DFT (PBE) gives GdScO3 in Pnma (+3% biaxial strain in the (001) plane) a longest Gd–X distance (X = first-shell neighbor) of 2.985 Å and an ε_⊥ (normal to the (001) plane) of -2.383 %.